Heusler Mn2VAl (space group Fm-3m) was studied in rVV10, where its volume equals 12.3 Å³ per atom.
Within r2SCAN+rVV10, Na2Ti2As2O (space group I4/mmm) (remark: in its own antiferromagnetic order) is found to have a net magnetic moment of 0.00 μB per atom.
NaAsS2 (space group P21/c) was studied in OFR2, where its formation energy equals -0.65 eV per atom.
Within r2SCAN, Na2ZnGe2Se6 (space group I4/mcm) is found to have a formation energy of -0.74 eV per atom.
C15 RbBi2 was studied in r2SCAN, where its formation energy equals -0.36 eV per atom.
As measured, LiNbO3 (R3c) has an electronic permittivity of 4.5 (single crystal, at 1060 nm, square of refractive index at 1.06 um). Within RPBE, ferroelectric LiNbO3 is found to have an electronic permittivity of 5.03.
Within PBE+D3, orthorhombic Al2W3O12 (remark: D3 may have made this false) is found to have a calculated band gap of 4.51 eV.
Experimentally, MnS2 (Pa-3) has a formation enthalpy of -223.9 kJ/mol (298 K). Within PBE, hauerite (MnS2) (space group Pa-3) is found to have a formation energy of -0.34 eV per atom.
In the lab, Sc2Al (P63/mmc) shows a = 4.888, c = 6.166 Å (Ni2In type, powder, X-ray diffraction). Within r2SCANh, Sc2Al (space group P6_3/mmc) is found to have a lattice constant a of 4.893 Å and a lattice constant c of 6.160 Å.
Experiment gives BaGa4Se7 (Pc) a band gap of 2.64 eV. BaGa4Se7 (space group Pc) (r2SCAN+rVV10 optimized structure) was studied in HSE06 with spin-orbit coupling, where its calculated band gap equals 2.51 eV.
When CdSiAs2 (I-42d) is measured, the band gap is 1.55 eV (chalcopyrite). Within r2SCAN, chalcopyrite CdSiAs2 is found to have a calculated band gap of 1.06 eV.
L21 Pd2HfGa was studied in PBE0, where its net magnetic moment equals 0.00 μB per atom.